DFT results

crystal; space group; case; theory; remark; result
NbAlCo; No. 194; -; HSE; doubtful: a missing or small moment may come from starting with too little spin, or none; incompressibility 198 GPa
Sc4NiPt2Co; R-3m; -; r²SCAN; -; DOS within ~0.2 eV of EF 0.614 states/eV per atom
Se₂S; No. 4; at 8 GPa; r2SCAN+D3(BJ); -; "distance from Se to its farthest first-shell neighbor 2.546 Å; ΔV/V -24.79 %"
ZnHg₄Se₂Te₃; No. 8; -; GGA-PBEsol; -; average volume per atom 31 Å3/atom
Pd₃O₈; No. 148; -; GGA-PBEsol; -; DOS within ~0.4 eV of EF 0.516 states/eV per atom
TaSbRh₆; No. 123; -2.4% axial strain in the [110] direction; MACE-MPA-0 (machine-learned potential); -; "elastic strain energy 9.745 meV/atom; uniaxial stress (+ tensile, − compressive) -8.895 GPa"
MnPd₅; No. 38; -1.5% axial strain in the [100] direction; GGA-PBEsol; -; "distance from Pd to its farthest first-shell neighbor 2.761 Å; avg. transverse strain εT 0.526 %"
MgCd₂HgTe₄; No. 156; ordered P3m1 structure with 10% unlike-atom pairs; HSE; -; "mass per unit volume 5.700 g/cm³; average distance from each atom to its closest neighbor 2.827 Å; cell parameter a 4.623 Å; cell length c 30.22 Å"